formula & symmetry & functional & result \\
\hline
CuAg14Au & Amm2, no. 38 & r²SCAN & volume 17.0 Å³/atom \\
Ga2GeO5 & Cmcm, no. 63 & r²SCAN shifted to the HSE06 gap & onset of direct absorption at 1 per μm 5.07 eV; calculated onset above band gap 0.52 eV; onset of direct absorption at 10 per μm 5.86 eV; direct absorption at 589 nm 0.00 per μm; efficiency of an ideal solar cell 0.5 μm thick by direct absorption 0.0 % \\